DFT results

* amorphous In-Ga-Zn oxide (In:Ga:Zn = 4:1:1), O atom (bonded to 3 In and 1 Zn; to 2 In and 1 Zn without the defect; 3.60 Å from the defect) at an O vacancy holding two H (charge +2; as one H on metal and a hydroxyl; the missing O was bonded to 4 In; nearest metals In at 2.1 Å, In at 2.3 Å, In at 2.5 Å, In at 2.6 Å and Ga at 3.3 Å): LAK on r2SCAN geometries (remark: such values missed their lab check; a learned potential made the glass) quadrupole coupling C_Q of ¹⁷O 3.30 MHz